Calculated properties

## amorphous In-Ga oxide (In:Ga = 1:5), Ga atom (neighbours O at 1.85, 1.85, 1.87 and 1.87 Å; nearest metal Ga at 3.07 Å; 2.13 Å from the defect) at an O vacancy (charge +2; the missing O was bonded to 3 Ga; nearest metals Ga at 1.6 Å, Ga at 2.0 Å, Ga at 2.1 Å, In at 2.9 Å and Ga at 3.6 Å)
LAK on r2SCAN geometries results
remark: such values missed their lab check; a learned potential made the glass
C_Q (e²qQ/h) of ⁷¹Ga: 24.9 MHz
EFG asymmetry parameter η: 0.04

## Ga-Zn-O in the amorphous phase (Ga:Zn at. ratio 5:1), Ga atom (bonded to 5 O; 2.66 Å from the defect) at interstitial H (charge +1; as a hydroxyl; nearest metals Ga at 2.3 Å, Ga at 2.4 Å, Ga at 2.7 Å, Ga at 2.9 Å and Ga at 3.1 Å)
HSE06 on r2SCAN geometries results
remark: such values missed their lab check; a learned potential made the glass
C_Q (e²qQ/h) of ⁷¹Ga: -23.5 MHz